Computed values

Na3Ca3ReO8 [R-3m] by DFT-r2SCAN => magnitude of C_Q(Ca) 6.37 MHz, highest zero-field quadrupole resonance frequency of the Ca nuclei 1.28 MHz, V_zz(Re) 4.48 ×10²¹ V/m², rhenium electric field gradient (EFG) asymmetry parameter 0.00, magnitude of C_Q(Re) 210 MHz, highest zero-field quadrupole resonance frequency of the Re nuclei 63.0 MHz
Pt11Ga5 [P2/m] by DFT-r2SCAN => average volume per atom 15 Å^3/atom
AcMg2In2 [I4/mmm] by DFT-r2SCAN => real part of the dielectric function at 633 nm -2.7, Im(ε) at 633 nm 20
rutile-type ruthenium(IV) oxide by DFT-r2SCAN => 4d orbital population per Ru atom (occupied states) 5.9, E_F-referenced center of mass of the occupied Ru 4d partial DOS -3.27 eV, 2p orbital population per O atom (occupied states) 4.8, E_F-referenced center of mass of the occupied O 2p partial DOS -4.85 eV
FeSbO2F2 [C2/c] by r2SCAN+U => B/G ratio 1.34, P-wave velocity V_P 5.20 km s⁻¹, shear sound velocity 3.18 km s⁻¹, average speed of sound 3.51 km s⁻¹, θ_Debye 441 K, κ_ph,min 1.1 W/m·K
Rb3Cu2VCl9 [P-3m1] by r2SCAN+U+rVV10 => saturation magnetization 0.10 T, spin polarization at E_F -100 %
CaLaNS [R3m] by r2SCAN + SOC => VB spin splitting 98 meV, CB spin splitting 0.00 meV
CsLa3CCl6 [C2/m] by r2SCAN+rVV10 => electron effective mass 0.49 m0